Formula & System & Theory & Remark & ¹¹⁵In Fermi contact hyperfine coupling [MHz] & ¹¹⁵In A-tensor principal value (smallest by absolute value) [MHz] & ¹¹⁵In hyperfine coupling tensor principal component (intermediate in magnitude) [MHz] & ¹¹⁵In HFCC (largest-magnitude principal component) [MHz] \\
\hline
InGaZnO$_{4}$ in the amorphous state & In atom (neighbours O at 2.08, 2.12, 2.12, 2.16 and 2.39 Å; nearest metal Zn at 3.25 Å; 2.48 Å from the defect) at an O vacancy (charge +1; the missing O was bonded to 1 In, 1 Ga and 1 Zn; nearest metals Ga at 1.9 Å, Zn at 2.3 Å, In at 2.5 Å, Zn at 3.2 Å and In at 3.4 Å) & HSE06 on r²SCAN geometries & not checked against measurements; a learned potential made the glass; it may ionize in a larger cell; this method's Ga and In couplings were 30 to 70% too small in two measured radicals; the isotropic part lacks core polarization; this form is never the stable one in HSE06 & 256 & 250 & 250 & 268 \\